Relaxed structures from a DFT study of an As dangling bond (backed by one As, one Ga and one In) near the interface of Al2O3 on As-terminated In0.5Ga0.5As(001)

They can include metastable forms and reference structures, such as a clean host or a free molecule. Learned potentials proposed many of the starting structures, and made any amorphous part.

A reaction's end (Al58As56FGa24H5In24O81), relaxed in r2SCAN:
249
Lattice="11.849 0 0 0 11.7451 0 -0.5169 -0.4714 31.2563" pbc="T T T"
As 7.881 2.108 0.214
As 4.144 4.723 0.211
As 8.164 7.746 0.24
As 2.001 1.665 0.339
H 5.223 5.805 0.343
As 10.686 4.844 0.401
As 0.69 6.53 0.482
As 3.511 9.414 0.635
As 9.655 9.703 0.65
In 5.837 8.728 1.526
In 0.018 2.814 1.62
Ga 2.798 11.55 1.626
Ga 8.508 0.091 1.685
In 5.698 2.986 1.698
Ga 2.646 5.727 1.905
Ga 9.046 5.939 1.863
In 11.727 8.587 1.964
As 4.237 1.308 3.129
As 10.137 1.385 3.073
As 7.42 4.434 3.108
As 4.228 7.214 3.165
As 7.366 10.158 3.162
As 1.45 10.198 3.264
As 1.477 4.157 3.36
As 10.17 7.253 3.556
Ga 8.757 2.867 4.558
Ga 2.874 8.689 4.648
Ga 2.924 2.742 4.713
In 5.764 5.752 4.692
In 11.643 11.643 4.672
In 5.816 11.671 4.685
In -0.055 5.668 4.845
Ga 8.721 8.757 4.792
As 1.472 1.314 6.141
As 7.437 1.394 6.109
As 4.207 10.172 6.136
As 4.232 4.238 6.185
As 10.076 4.239 6.179
As 1.528 7.247 6.178
As 7.332 7.247 6.178
As 10.102 10.203 6.215
Ga 8.747 -0.068 7.635
In -0.124 2.785 7.622
Ga 2.851 5.735 7.613
Ga 8.719 5.764 7.615
In -0.125 8.682 7.64
Ga 2.824 11.601 7.622
In 5.827 2.788 7.653
In 5.762 8.715 7.668
As 4.196 1.319 9.102
As 10.121 1.345 9.106
As 1.457 4.294 9.073
As 7.378 4.306 9.115
As 4.18 7.192 9.095
As 10.089 7.22 9.092
As 1.47 10.149 9.114
As 7.383 10.202 9.097
Ga 2.822 2.819 10.531
Ga 8.764 2.832 10.541
In -0.14 -0.128 10.576
In 5.795 -0.121 10.618
In 5.745 5.742 10.599
In 11.663 5.714 10.556
Ga 2.811 8.631 10.56
Ga 8.733 8.72 10.565
As 1.43 1.401 12.004
As 7.402 1.419 12.034
As 1.397 7.181 12.015
As 7.345 7.24 12.019
As 4.218 10.062 12.006
As 4.156 4.248 12.069
As 10.111 4.223 12.065
As 10.115 10.171 12.056
Ga 2.824 -0.149 13.314
Ga 8.687 5.722 13.42
Ga 8.792 -0.013 13.491
Ga 2.699 5.678 13.492
In -0.16 8.656 13.525
In -0.137 2.796 13.615
In 5.819 2.846 13.571
In 5.783 8.645 13.611
As 4.16 1.252 14.803
As 1.453 10.259 14.826
As 4.032 7.119 14.942
As 9.995 7.147 14.891
As 7.444 10.277 14.901
As 7.338 4.429 15.065
As 10.149 1.346 15.154
As 1.411 4.256 15.153
Ga 8.809 8.788 16.333
Ga 2.868 8.861 16.281
In 5.65 -0.2 16.373
Ga 2.795 2.522 16.42
Ga 8.713 2.935 16.472
In 11.542 5.782 16.502
In -0.073 -0.232 16.625
In 5.532 5.719 16.592
As 0.778 7.973 17.511
As 6.6 7.975 17.515
H 8.433 0.333 17.743
As 2.13 0.587 17.802
As 7.327 1.371 17.765
As 4.56 3.513 17.775
As 10.667 9.465 17.949
As 4.688 9.608 17.87
As 9.977 4.502 18.24
H 1.114 7.694 18.963
Al 2.98 3.947 19.437
O 9.573 -0.274 19.746
O 1.375 4.652 19.739
O 6.853 5.884 19.819
Al -0.192 3.721 19.855
Al 6.896 7.831 19.912
O -0.026 1.932 19.971
Al 8.61 5.698 19.967
Al 1.555 1.035 20.1
Al 7.441 1.735 20.195
O 6.912 9.598 20.203
O 4.481 0.35 20.308
O 8.751 7.471 20.399
Al 10.377 1.018 20.501
O 9.116 2.309 20.516
Al 8.296 10.656 20.537
O 3.786 5.158 20.559
Al 5.582 10.805 20.598
O 2.713 2.497 20.668
O 6.075 2.794 20.696
Al 4.477 1.963 20.75
O 7.085 0.157 20.939
Al 5.447 5.733 20.87
Al 2.089 5.839 21.032
O 5.422 7.5 21.078
O 1.132 -0.144 21.303
O 2.594 7.514 21.412
O 11.109 3.858 21.572
O 8.712 4.944 21.594
O 0.343 6.39 21.581
Al 9.821 8.233 21.661
O -0.34 8.888 21.874
O 9.097 9.854 21.894
Al 9.309 3.308 22.002
Al 4.112 8.299 22.005
O 4.686 10.02 21.993
O 10.482 0.696 22.277
O 6.215 5.119 22.398
Al 1.041 7.83 22.416
Al 0.623 10.392 22.403
O 4.393 2.643 22.489
Al 6.155 3.319 22.452
O 1.937 4.747 22.479
O 7.765 2.528 22.627
Al 0.139 4.988 22.609
Al 2.677 3.181 22.702
Al 7.903 5.889 22.913
O 9.269 7.148 22.985
O 1.881 9.365 23.075
Al 9.713 10.818 23.246
Al 11.378 1.807 23.339
O 1.206 2.396 23.288
Al 4.753 10.953 23.56
O 5.861 0.72 23.747
O 10.064 2.963 23.654
O 4.079 7.696 23.709
O 11.39 10.732 23.865
O 8.439 0.006 24.008
Al 7.442 1.465 24.01
O 3.499 0.491 24.081
O 1.216 7.217 24.098
O 7.075 7.051 24.212
O 6.099 3.129 24.302
O 11.391 5.143 24.29
O 6.088 9.967 24.341
Al 4.598 1.923 24.408
O 8.29 4.834 24.37
O 9.02 9.429 24.536
O 3.194 3.306 24.578
Al 8.788 7.704 24.619
Al 2.549 8.512 24.576
Al 5.381 7.174 24.767
O 3.716 9.946 24.841
Al 9.926 4.253 24.88
Al 7.66 10.432 24.944
O -0.074 1.411 25.035
Al 6.665 4.604 25.097
Al 1.488 2.417 25.168
O 5.114 5.465 25.244
Al 0.822 5.947 25.333
Al -0.167 -0.278 25.453
Al 2.976 -0.305 25.649
O 7.865 1.64 25.809
Al 3.602 4.61 25.778
O 2.509 5.92 25.932
O 9.545 6.954 25.956
Al 5.266 9.833 25.971
O 1.316 10.776 26.036
O 2.43 1.325 26.206
O 4.9 1.971 26.234
O 0.96 3.788 26.151
O 5.297 8.072 26.3
O 2.186 8.444 26.333
O 9.837 3.42 26.433
O 10.301 0.013 26.543
Al 9.488 1.627 26.623
O 7.033 10.268 26.574
Al 6.515 2.312 26.745
O 6.8 4.072 26.745
O 4.375 11.121 26.841
O 0.293 6.648 26.894
Al 10.603 7.512 27.209
O 11.127 9.22 27.28
O 3.476 3.852 27.42
Al 1.106 9.549 27.392
Al 3.449 2.036 27.486
Al 2.131 6.975 27.462
Al 1.067 3.68 27.915
Al 5.191 7.599 28.035
Al 10.542 10.744 28.077
Al 7.589 10.022 28.246
Al 9.657 3.702 28.278
Al 6.727 4.815 28.347
O 3.812 6.519 28.253
O 8.279 8.464 28.347
O 9.31 1.941 28.381
O 6.818 2.012 28.418
O 6.556 6.547 28.426
O 1.768 2.123 28.484
O 0.354 11.103 28.531
O 11.321 4.107 28.638
Al 4.683 11.217 28.607
O 1.663 5.273 28.689
O 1.741 8.404 28.68
O 4.672 9.142 28.747
O 8.928 11.132 28.671
O 8.434 4.895 28.759
O 10.303 6.742 28.798
O 4.364 1.331 28.872
Al 3.584 4.878 28.958
O 6.454 11.179 29.01
Al 8.411 6.863 29.05
O 2.903 10.995 29.091
Al 7.921 0.809 29.188
O 5.372 4.082 29.195
Al 1.529 0.471 29.312
Al -0.118 5.729 29.327
Al 3.039 9.253 29.564
Al 5.579 2.339 29.684
F 10.089 9.371 30.352
H 9.947 0.208 30.887
H 10.688 0.324 30.934

A reaction's end (Al58As56FGa24H5In24O81), relaxed in r2SCAN:
249
Lattice="11.849 0 0 0 11.7451 0 -0.5169 -0.4714 31.2563" pbc="T T T"
As 7.929 2.1 0.222
As 4.127 4.706 0.201
As 0.993 0.82 0.253
As 8.125 7.737 0.26
As 10.646 4.824 0.403
H 5.235 5.732 0.39
As 0.652 6.497 0.495
As 3.541 9.379 0.638
As 9.589 9.688 0.737
In -0.021 2.792 1.598
In 5.837 8.724 1.564
Ga 2.687 11.483 1.603
Ga 8.512 0.076 1.726
In 5.71 2.95 1.691
Ga 2.625 5.721 1.901
Ga 9.005 5.917 1.864
In 11.697 8.556 1.982
As 4.136 1.294 3.037
As 10.104 1.395 3.116
As 7.388 4.407 3.124
As 4.202 7.193 3.177
As 7.327 10.161 3.206
As 1.449 4.127 3.327
As 1.425 10.134 3.302
As 10.118 7.229 3.564
Ga 8.706 2.83 4.59
In 5.706 11.653 4.646
Ga 2.873 2.714 4.696
In 5.72 5.718 4.7
Ga 2.835 8.639 4.679
In 11.606 11.612 4.669
In 11.745 5.625 4.823
Ga 8.676 8.737 4.812
As 1.436 1.286 6.136
As 7.348 1.359 6.097
As 4.158 10.148 6.146
As 4.187 4.199 6.182
As 10.035 4.214 6.186
As 1.478 7.192 6.182
As 7.291 7.217 6.184
As 10.067 10.179 6.222
Ga 8.69 -0.092 7.62
In 11.692 2.761 7.62
Ga 2.81 5.698 7.616
Ga 8.685 5.744 7.621
In 11.689 8.653 7.639
Ga 2.783 11.579 7.629
In 5.782 2.764 7.663
In 5.729 8.697 7.669
As 4.157 1.295 9.111
As 10.075 1.322 9.09
As 1.422 4.263 9.08
As 7.342 4.285 9.115
As 4.142 7.169 9.087
As 10.055 7.198 9.097
As 1.431 10.124 9.114
As 7.348 10.18 9.101
Ga 2.79 2.796 10.539
Ga 8.734 2.813 10.535
In 5.764 -0.14 10.621
In 11.669 -0.144 10.566
In 5.712 5.729 10.595
In 11.634 5.695 10.557
Ga 2.78 8.61 10.558
Ga 8.704 8.702 10.568
As 1.396 1.378 12.002
As 7.376 1.402 12.031
As 1.371 7.162 12.015
As 7.315 7.223 12.019
As 4.188 10.041 12.005
As 4.13 4.232 12.068
As 10.084 4.202 12.061
As 10.086 10.155 12.055
Ga 2.798 -0.165 13.312
Ga 8.665 5.707 13.414
Ga 8.769 -0.025 13.489
Ga 2.678 5.663 13.492
In -0.182 8.646 13.521
In -0.159 2.782 13.614
In 5.801 2.835 13.568
In 5.759 8.633 13.612
As 4.142 1.239 14.795
As 1.431 10.246 14.826
As 4.01 7.106 14.942
As 9.974 7.135 14.883
As 7.421 10.268 14.898
As 1.393 4.243 15.15
As 7.323 4.417 15.063
As 10.131 1.334 15.154
Ga 8.789 8.778 16.324
Ga 2.852 8.852 16.28
In 5.631 -0.206 16.374
Ga 2.784 2.514 16.415
Ga 8.701 2.926 16.471
In 11.528 5.779 16.492
In -0.087 -0.239 16.627
In 5.521 5.713 16.587
As 0.758 7.968 17.509
As 6.586 7.97 17.51
H 8.423 0.323 17.74
As 2.123 0.579 17.794
As 7.318 1.363 17.768
As 4.559 3.506 17.763
As 10.645 9.458 17.939
As 4.67 9.598 17.867
As 9.979 4.507 18.241
H 1.085 7.68 18.961
Al 2.998 3.961 19.434
O 9.6 -0.242 19.741
O 1.395 4.671 19.74
O 6.87 5.9 19.818
Al -0.176 3.751 19.856
Al 6.912 7.85 19.904
O -0.009 1.964 19.962
Al 8.625 5.713 19.966
Al 1.568 1.063 20.085
Al 7.459 1.752 20.195
O 6.934 9.623 20.183
O 4.514 0.37 20.303
O 8.766 7.489 20.393
Al 10.397 1.051 20.498
O 9.13 2.337 20.518
O 3.811 5.174 20.549
Al 8.324 10.675 20.519
Al 5.615 10.831 20.608
Al 4.494 1.982 20.749
O 2.734 2.51 20.652
O 6.095 2.81 20.7
O 7.117 0.174 20.948
Al 5.466 5.754 20.87
Al 2.119 5.854 21.029
O 5.446 7.522 21.078
O 1.138 -0.112 21.287
O 2.623 7.531 21.398
O 11.136 3.876 21.58
O 8.732 4.963 21.595
O 0.374 6.401 21.586
Al 9.84 8.25 21.651
O -0.314 8.904 21.842
O 9.121 9.874 21.881
Al 9.33 3.33 22.01
Al 4.134 8.326 21.999
O 4.717 10.046 21.996
O 10.496 0.738 22.276
O 6.231 5.139 22.399
Al 1.07 7.859 22.385
Al 0.644 10.411 22.375
O 4.41 2.665 22.489
Al 6.173 3.339 22.456
O 1.978 4.773 22.486
O 7.787 2.554 22.636
Al 0.177 4.999 22.618
Al 2.705 3.206 22.726
Al 7.918 5.906 22.913
O 9.283 7.168 22.978
O 1.922 9.4 23.033
Al 9.731 10.849 23.224
Al 11.404 1.847 23.333
O 1.23 2.432 23.295
Al 4.781 10.98 23.563
O 5.884 0.746 23.746
O 10.092 3.003 23.666
O 4.097 7.722 23.704
O 11.405 10.733 23.828
O 8.461 0.025 24.001
Al 7.467 1.485 24.01
O 3.522 0.519 24.099
O 1.229 7.287 24.081
O 7.09 7.067 24.217
O 6.111 3.154 24.306
O 11.438 5.169 24.304
O 6.117 9.993 24.342
Al 4.626 1.944 24.422
O 8.306 4.856 24.374
O 9.044 9.442 24.531
O 3.217 3.306 24.599
Al 8.809 7.719 24.615
Al 2.575 8.563 24.553
Al 5.393 7.192 24.769
O 3.753 9.973 24.836
Al 9.951 4.299 24.893
Al 7.692 10.45 24.941
O -0.039 1.407 25.011
Al 6.677 4.63 25.101
Al 1.515 2.404 25.195
O 5.117 5.485 25.252
Al 0.821 6.059 25.315
Al -0.139 -0.28 25.41
Al 3.007 -0.291 25.657
O 7.895 1.667 25.803
Al 3.607 4.617 25.793
O 2.488 5.908 25.926
O 9.588 6.947 25.931
Al 5.302 9.853 25.974
O 1.349 10.751 25.95
O 4.931 1.972 26.248
O 0.976 3.712 26.219
O 2.448 1.314 26.261
O 5.324 8.092 26.302
O 2.225 8.441 26.308
O 9.857 3.453 26.439
O 10.324 0.035 26.496
Al 9.522 1.657 26.608
O 7.069 10.291 26.571
O 6.812 4.094 26.749
Al 6.547 2.329 26.75
O 0.306 6.69 26.901
O 4.393 11.115 26.865
Al 10.597 7.537 27.217
O 11.146 9.236 27.255
Al 1.135 9.554 27.346
O 3.507 3.856 27.436
Al 3.488 2.037 27.519
Al 2.156 6.983 27.458
Al 1.094 3.663 27.963
Al 5.212 7.616 28.036
Al 10.6 10.788 28.015
O 3.838 6.523 28.235
Al 7.657 10.025 28.23
Al 9.685 3.716 28.287
O 8.329 8.45 28.276
O 9.361 1.949 28.373
O 6.875 2.023 28.418
Al 6.751 4.836 28.351
O 6.575 6.567 28.441
O 0.442 11.114 28.399
O 1.833 2.13 28.591
O 1.791 8.429 28.649
O 8.995 11.146 28.646
Al 4.732 11.218 28.63
O 11.345 4.114 28.671
O 1.684 5.288 28.697
O 8.46 4.916 28.756
O 10.328 6.759 28.809
O 4.702 9.155 28.762
O 4.428 1.337 28.891
Al 3.612 4.89 28.962
O 6.516 11.173 29.011
Al 8.433 6.88 29.06
Al 7.977 0.81 29.186
O 5.409 4.093 29.212
O 2.958 11.027 29.168
Al 1.543 0.46 29.337
Al -0.091 5.744 29.328
Al 3.07 9.267 29.575
Al 5.644 2.35 29.69
F 9.805 9.39 30.367
H 0.431 8.859 30.644
H 0.217 9.554 30.819

A reaction's end (Al58As56FGa24H5In24O81), relaxed in r2SCAN:
249
Lattice="11.849 0 0 0 11.7451 0 -0.5169 -0.4714 31.2563" pbc="T T T"
As 0.898 0.791 0.16
As 4.111 4.741 0.214
As 7.879 2.083 0.274
As 10.576 4.845 0.39
H 5.217 5.761 0.439
As 7.964 7.743 0.365
As 0.613 6.496 0.559
As 3.349 9.343 0.612
As 9.423 9.715 0.721
In 11.747 2.76 1.547
In 5.643 8.755 1.623
Ga 2.565 11.482 1.57
In 5.654 2.956 1.702
Ga 8.406 0.012 1.825
Ga 2.583 5.7 1.938
Ga 8.94 5.914 1.894
In 11.598 8.66 1.866
As 4.032 1.309 3.012
As 10.022 1.4 3.119
As 7.321 4.417 3.144
As 4.103 7.194 3.23
As 1.346 4.11 3.312
As 1.319 10.159 3.296
As 7.129 10.189 3.279
As 10.074 7.304 3.513
Ga 8.639 2.839 4.601
In 5.556 -0.045 4.694
Ga 2.784 2.722 4.686
In 5.662 5.731 4.726
Ga 2.721 8.66 4.693
In 11.523 11.638 4.685
In 11.659 5.663 4.785
Ga 8.58 8.759 4.785
As 1.367 1.297 6.148
As 7.269 1.373 6.101
As 4.111 4.202 6.176
As 9.973 4.242 6.175
As 1.391 7.194 6.186
As 7.234 7.236 6.191
As 4.048 10.157 6.173
As 9.981 10.186 6.213
Ga 8.619 -0.081 7.618
In 11.629 2.79 7.614
Ga 2.745 5.707 7.614
Ga 8.627 5.758 7.624
In 11.61 8.669 7.637
In 5.716 2.784 7.669
In 5.663 8.717 7.666
Ga 2.699 11.591 7.656
As 4.101 1.304 9.116
As 10.018 1.335 9.078
As 1.368 4.273 9.084
As 7.286 4.297 9.118
As 4.086 7.177 9.081
As 9.998 7.206 9.104
As 1.357 10.126 9.126
As 7.289 10.189 9.104
Ga 2.743 2.807 10.543
Ga 8.686 2.823 10.532
In 5.715 -0.126 10.626
In 11.609 -0.126 10.568
In 5.662 5.744 10.595
In 11.588 5.71 10.561
Ga 2.727 8.617 10.558
Ga 8.651 8.712 10.571
As 1.355 1.381 12.001
As 7.339 1.408 12.032
As 1.333 7.167 12.021
As 7.272 7.228 12.022
As 4.145 10.044 12.003
As 4.093 4.238 12.069
As 10.046 4.204 12.058
As 10.042 10.162 12.056
Ga 2.764 -0.16 13.312
Ga 8.633 5.711 13.41
Ga 8.735 -0.018 13.491
Ga 2.648 5.669 13.496
In -0.214 8.659 13.521
In -0.187 2.791 13.613
In 5.77 2.844 13.569
In 5.722 8.642 13.613
As 4.12 1.238 14.792
As 1.408 10.248 14.831
As 3.985 7.108 14.948
As 9.948 7.136 14.876
As 7.393 10.271 14.897
As 7.304 4.416 15.062
As 10.114 1.332 15.15
As 1.376 4.241 15.151
Ga 8.766 8.777 16.317
Ga 2.834 8.856 16.287
In 5.61 -0.205 16.379
Ga 2.775 2.511 16.421
Ga 8.692 2.924 16.465
In 11.515 5.784 16.479
In -0.101 -0.235 16.636
In 5.507 5.713 16.585
As 0.74 7.969 17.506
As 6.574 7.965 17.507
H 8.425 0.312 17.722
As 2.123 0.569 17.796
As 7.321 1.353 17.764
As 4.574 3.491 17.751
As 10.625 9.455 17.933
As 4.662 9.595 17.875
As 9.996 4.493 18.232
H 1.059 7.67 18.957
Al 3.033 3.944 19.438
O 9.635 -0.242 19.732
O 1.435 4.66 19.732
Al -0.141 3.743 19.834
O 6.911 5.889 19.807
Al 6.952 7.844 19.894
O 0.026 1.958 19.961
Al 8.664 5.704 19.965
Al 1.599 1.055 20.098
Al 7.499 1.742 20.187
O 6.978 9.62 20.159
O 4.559 0.37 20.297
O 8.802 7.481 20.397
Al 10.435 1.044 20.499
O 9.167 2.328 20.514
O 3.855 5.16 20.548
Al 8.367 10.669 20.514
Al 5.662 10.83 20.593
O 2.771 2.497 20.664
O 6.142 2.805 20.702
Al 4.538 1.98 20.756
O 7.16 0.167 20.946
Al 5.512 5.746 20.865
Al 2.166 5.844 21.024
O 5.495 7.515 21.066
O 1.168 -0.109 21.308
O 2.678 7.524 21.38
O 11.16 3.885 21.548
O 8.776 4.958 21.595
O 0.424 6.404 21.561
Al 9.879 8.25 21.654
O -0.278 8.906 21.854
O 9.153 9.87 21.882
Al 9.381 3.322 22.003
Al 4.187 8.328 21.979
O 4.784 10.045 21.988
O 10.527 0.719 22.273
O 6.283 5.14 22.397
Al 1.122 7.862 22.36
Al 0.673 10.419 22.405
O 4.457 2.675 22.488
Al 6.227 3.337 22.456
O 2.002 4.749 22.476
O 7.842 2.56 22.647
Al 0.202 4.997 22.58
Al 2.733 3.183 22.732
Al 7.973 5.902 22.911
O 9.335 7.165 22.985
O 1.974 9.402 23.006
Al 9.768 10.84 23.23
O 1.26 2.4 23.317
Al 11.438 1.783 23.373
Al 4.861 10.994 23.548
O 5.951 0.765 23.74
O 10.151 2.98 23.658
O 4.161 7.727 23.683
O 11.433 10.746 23.853
O 8.525 0.034 24.029
Al 7.534 1.493 24.027
O 1.31 7.272 24.043
O 3.59 0.54 24.07
O 7.141 7.062 24.222
O 6.166 3.168 24.309
O -0.372 5.161 24.27
Al 4.684 1.958 24.41
O 8.375 4.858 24.377
O 6.198 10.023 24.352
Al 2.644 8.582 24.509
O 9.088 9.44 24.531
O 3.264 3.308 24.592
Al 8.849 7.72 24.618
Al 5.442 7.196 24.762
O 3.832 9.993 24.796
Al 10.014 4.264 24.886
Al 7.765 10.465 24.982
O -0.018 1.379 25.061
Al 6.747 4.634 25.101
Al 1.534 2.387 25.202
Al 0.931 5.993 25.234
O 5.192 5.491 25.26
Al -0.145 -0.326 25.498
Al 3.065 -0.27 25.612
O 7.948 1.671 25.832
Al 3.688 4.609 25.775
O 1.438 10.755 25.83
O 2.584 5.908 25.879
O 9.599 6.98 25.976
Al 5.351 9.875 25.961
O 4.981 1.98 26.241
O 1.01 3.74 26.191
O 2.499 1.324 26.253
O 5.351 8.112 26.291
O 2.329 8.464 26.26
O 9.897 3.468 26.458
O 10.335 0.028 26.592
O 7.117 10.277 26.602
Al 9.573 1.649 26.682
Al 6.593 2.323 26.763
O 6.876 4.092 26.754
O 0.409 6.66 26.788
O 4.421 11.117 26.86
O 11.263 9.289 26.982
Al 10.786 7.584 27.064
Al 1.221 9.611 27.246
O 3.576 3.875 27.421
Al 2.204 7.026 27.369
Al 3.525 2.064 27.501
Al 1.086 3.684 27.94
Al 5.143 7.661 28.01
O 3.81 6.541 28.213
Al 10.686 10.658 28.176
O 0.567 11.166 28.23
Al 9.691 3.812 28.295
Al 6.757 4.835 28.334
Al 7.663 10.098 28.285
O 9.379 2.045 28.436
O 6.903 2.058 28.444
O 6.463 6.566 28.431
O 8.286 8.503 28.474
O 1.84 2.171 28.567
O 11.35 4.248 28.648
O 1.789 8.46 28.578
Al 4.735 11.24 28.633
O 8.485 5.103 28.728
O 1.742 5.246 28.722
O 9.011 11.197 28.697
O 4.675 9.172 28.78
O 4.44 1.369 28.878
O 10.741 7.052 28.852
Al 3.633 4.9 28.954
O 6.499 11.212 29.033
Al 8.027 0.87 29.236
O 5.435 4.111 29.233
Al 8.069 6.958 29.191
O 2.99 11.064 29.206
Al 1.557 0.482 29.282
H 10.808 7.934 29.33
Al 0.109 5.754 29.427
F 10.848 9.501 29.489
Al 3.028 9.294 29.567
Al 5.656 2.356 29.708
H 9.169 9.525 30.539

A reaction's end (Al58As56FGa24H5In24O81), relaxed in r2SCAN:
249
Lattice="11.849 0 0 0 11.7451 0 -0.5169 -0.4714 31.2563" pbc="T T T"
H 0.202 0.008 0.063
As 4.101 4.713 0.191
As 1.252 1.074 0.274
As 7.896 2.064 0.268
As 8.009 7.696 0.255
As 10.556 4.831 0.366
H 5.204 5.732 0.434
As 0.592 6.487 0.42
As 3.419 9.329 0.617
As 9.422 9.671 0.662
In 5.724 8.663 1.576
In 11.604 2.837 1.696
In 5.687 2.954 1.675
Ga 2.726 11.407 1.702
In 11.59 8.597 1.792
Ga 8.382 11.7 1.754
Ga 2.542 5.715 1.853
Ga 8.93 5.936 1.859
As 4.092 1.317 3.045
As 9.982 1.312 3.127
As 7.332 4.415 3.131
As 4.101 7.16 3.185
As 1.37 4.132 3.308
As 1.294 10.111 3.262
As 7.142 10.146 3.252
As 10.087 7.287 3.495
Ga 8.626 2.825 4.589
Ga 2.785 2.716 4.689
In 5.652 5.711 4.707
Ga 2.731 8.629 4.657
In 11.537 11.595 4.691
In 5.594 11.653 4.696
In 11.657 5.657 4.786
Ga 8.594 8.736 4.765
As 1.365 1.282 6.135
As 7.277 1.354 6.1
As 4.113 4.188 6.174
As 9.971 4.22 6.16
As 1.398 7.185 6.175
As 7.23 7.22 6.169
As 4.042 10.133 6.15
As 9.98 10.159 6.212
Ga 8.623 -0.1 7.618
In 11.622 2.771 7.608
Ga 2.742 5.694 7.608
Ga 8.617 5.739 7.608
In 11.611 8.647 7.636
Ga 2.7 11.572 7.642
In 5.713 2.763 7.666
In 5.657 8.695 7.651
As 4.094 1.284 9.107
As 10.016 1.319 9.077
As 1.361 4.258 9.073
As 7.281 4.282 9.108
As 4.082 7.162 9.075
As 9.989 7.185 9.092
As 1.354 10.114 9.117
As 7.28 10.171 9.092
Ga 2.735 2.792 10.536
Ga 8.679 2.808 10.528
In 5.708 -0.144 10.621
In 11.606 -0.142 10.567
In 5.656 5.728 10.591
In 11.579 5.692 10.555
Ga 2.722 8.604 10.552
Ga 8.642 8.695 10.562
As 1.348 1.37 11.997
As 7.328 1.396 12.025
As 1.323 7.153 12.012
As 7.263 7.215 12.017
As 4.137 10.031 11.998
As 10.031 10.146 12.047
As 4.084 4.222 12.061
As 10.036 4.19 12.053
Ga 2.757 -0.17 13.31
Ga 8.623 5.698 13.408
Ga 8.725 -0.031 13.487
Ga 2.638 5.655 13.489
In 11.623 8.646 13.516
In -0.198 2.779 13.612
In 5.761 2.832 13.568
In 5.713 8.63 13.611
As 4.111 1.229 14.793
As 1.394 10.239 14.822
As 3.974 7.096 14.939
As 9.938 7.124 14.872
As 7.381 10.264 14.894
As 10.101 1.322 15.147
As 1.363 4.232 15.147
As 7.294 4.407 15.061
Ga 2.824 8.849 16.276
Ga 8.751 8.766 16.312
In 5.601 -0.209 16.385
Ga 2.763 2.505 16.421
Ga 8.682 2.916 16.471
In 11.502 5.775 16.481
In -0.113 -0.243 16.632
In 5.495 5.708 16.584
As 0.729 7.963 17.501
As 6.562 7.961 17.509
H 8.415 0.307 17.729
As 4.556 3.495 17.75
As 2.109 0.561 17.793
As 7.312 1.349 17.776
As 10.612 9.448 17.923
As 4.643 9.586 17.866
As 9.99 4.491 18.242
H 1.048 7.667 18.953
Al 3.026 3.957 19.447
O 9.635 -0.233 19.732
O 1.427 4.673 19.748
O 6.897 5.901 19.816
Al -0.146 3.755 19.859
Al 6.94 7.852 19.9
O 0.025 1.97 19.97
Al 8.651 5.711 19.968
Al 1.596 1.061 20.096
Al 7.498 1.75 20.204
O 6.969 9.631 20.159
O 4.563 0.372 20.294
O 8.795 7.489 20.39
Al 10.435 1.05 20.505
O 9.168 2.336 20.52
Al 8.367 10.675 20.512
O 2.77 2.499 20.647
O 3.847 5.169 20.557
Al 5.665 10.84 20.618
O 6.132 2.807 20.705
Al 4.53 1.98 20.76
Al 5.5 5.758 20.877
O 7.164 0.172 20.96
Al 2.154 5.848 21.045
O 5.48 7.528 21.077
O 1.173 -0.108 21.304
O 2.661 7.526 21.401
O 11.163 3.897 21.574
O 8.767 4.961 21.595
O 0.415 6.401 21.602
Al 9.876 8.251 21.649
O -0.279 8.908 21.85
O 9.154 9.872 21.875
Al 9.38 3.33 22.013
Al 4.168 8.336 21.998
O 4.771 10.052 21.998
O 10.533 0.722 22.276
O 6.274 5.143 22.401
Al 1.107 7.865 22.39
Al 0.674 10.42 22.401
O 4.446 2.673 22.492
Al 6.218 3.341 22.459
O 2.009 4.758 22.497
O 7.836 2.564 22.643
Al 0.208 4.995 22.63
Al 2.734 3.194 22.761
Al 7.967 5.902 22.917
O 9.323 7.169 22.977
O 1.971 9.405 23.019
Al 9.765 10.835 23.232
O 1.258 2.412 23.325
Al 11.439 1.789 23.376
Al 4.848 10.993 23.562
O 5.944 0.764 23.74
O 10.15 2.985 23.665
O 4.138 7.731 23.7
O 11.432 10.735 23.85
O 8.518 0.037 24.015
Al 7.529 1.497 24.024
O 3.583 0.536 24.091
O 1.258 7.308 24.094
O 7.132 7.058 24.223
O 6.158 3.171 24.309
O -0.375 5.17 24.321
O 6.185 10.016 24.348
Al 4.684 1.956 24.418
O 8.364 4.855 24.38
Al 2.622 8.591 24.544
O 9.078 9.449 24.518
O 3.262 3.302 24.608
Al 8.846 7.729 24.61
Al 5.434 7.206 24.767
O 3.824 9.986 24.818
Al 10 4.264 24.901
Al 7.753 10.473 24.968
O -0.005 1.362 25.053
Al 6.723 4.65 25.099
Al 1.534 2.373 25.22
O 5.157 5.499 25.244
Al 0.858 6.074 25.322
Al -0.137 -0.338 25.491
Al 3.059 -0.283 25.633
O 7.949 1.667 25.825
Al 3.652 4.63 25.776
O 1.433 10.719 25.84
O 2.522 5.906 25.924
O 9.619 6.994 25.946
Al 5.353 9.87 25.971
O 4.994 1.969 26.244
O 1.018 3.7 26.227
O 2.501 1.307 26.28
O 5.371 8.111 26.298
O 2.314 8.433 26.297
O 9.905 3.432 26.452
O 10.349 0.007 26.581
O 7.108 10.305 26.589
Al 9.578 1.617 26.668
O 6.85 4.108 26.746
Al 6.605 2.343 26.755
O 0.354 6.681 26.938
O 4.422 11.112 26.872
O 11.255 9.277 27.094
Al 10.664 7.603 27.189
Al 1.213 9.577 27.278
O 3.589 3.88 27.419
Al 3.564 2.07 27.49
Al 2.228 7.002 27.45
Al 1.136 3.688 27.965
Al 5.264 7.644 28.031
O 3.897 6.544 28.235
Al 10.707 10.678 28.215
O 0.608 11.208 28.224
Al 9.73 3.743 28.287
Al 6.795 4.852 28.343
Al 7.696 10.094 28.255
O 9.402 1.99 28.426
O 6.92 2.069 28.434
O 6.636 6.589 28.386
O 8.365 8.525 28.381
O 1.907 2.182 28.599
O 1.834 8.463 28.623
Al 4.779 11.243 28.632
O -0.459 4.165 28.66
O 8.504 4.946 28.743
O 1.753 5.307 28.68
O 9.016 11.207 28.677
O 10.35 6.815 28.773
O 4.741 9.164 28.785
O 4.47 1.372 28.877
Al 3.667 4.907 28.948
Al 8.461 6.9 29.029
O 6.536 11.22 29.025
Al 1.645 0.484 29.213
Al 8.022 0.855 29.207
O 5.454 4.131 29.235
Al -0.032 5.827 29.214
O 3.047 11.061 29.233
Al 3.099 9.285 29.57
Al 5.68 2.376 29.693
F 10.932 9.777 29.659
H 9.246 9.447 30.486
